Task: estimate the PBEsol result for VCo3Ni4 [I4/mmm].
Answer: computed band gap E_g 0.00 eV

Q: What does HSEsol give for Hf2RuZn [#123]?
A: The computed band gap E_g is 0.00 eV.

Q: What does HSE06 give for a (100) slab of In3Ga2AsSb4 [#44] (6.7 Å thick)?
A: The computed band gap E_g is 0.54 eV.

Q: What does HSEsol give for a (11-20) film of Sr2AsI (about 9 Å thick (on the ordered crystal's own axes), with N for the outermost As)?
A: The computed band gap E_g is 1.61 eV.

Task: estimate the HSE06 result for a (100) slab of CuHfP2 [#129] (10.6 Å thick).
Answer: computed band gap E_g 0.00 eV

Task: estimate the HSEsol result for a (110) slab of MgY3Pd2CuAl2 [#38] (7.5 Å thick).
Answer: computed band gap E_g 0.00 eV

Q: What does AM05 give for a (100) slab of MgAuZn2 [#119] (6.1 Å thick)?
A: The computed band gap E_g is 0.00 eV.

As measured, BiOBr (P4/nmm) has a band gap of 2.7 eV.
Q: What does PBEsol give for matlockite-type bismuthyl bromide?
A: The computed band gap E_g is 2.18 eV.

Q: What does r²SCAN+D3(BJ) give for Cu4In4Se7S [#44] (remark: doubtful: the gap is so narrow that the bands may be crossed or inverted)?
A: The computed band gap E_g is 0.03 eV.

Task: estimate the r²SCAN result for the (11-20) surface of Au2In2SnBi [R3m] (9.3 Å film).
Answer: computed band gap E_g 0.00 eV

Q: What does r²SCAN give for the (010) surface of SnGe5 [P21/m] (4.1 Å film, hydrogen-capped)?
A: The computed band gap E_g is 2.01 eV.

Task: estimate the HSE06 result for a (100) slab of FeNi5Ga2 [#139] (9.2 Å thick).
Answer: computed band gap E_g 0.00 eV

Q: What does HISS give for Pd2SeS3 [#7]?
A: The computed band gap E_g is 1.38 eV.

Task: estimate the SCAN+rVV10 result for a (11-20) slab of CsLiSnCl6 [#149] (13.0 Å thick).
Answer: computed band gap E_g 2.05 eV

Q: What does v2-sregTM give for the (10-10) surface of Mg3Y3PdCu2 [P-62m] (6.4 Å film)?
A: The computed band gap E_g is 0.00 eV.

Task: estimate the HSE06 result for a (11-20) slab of Mg2Cd3S3Se2 [#160] (4.1 Å thick).
Answer: computed band gap E_g 3.34 eV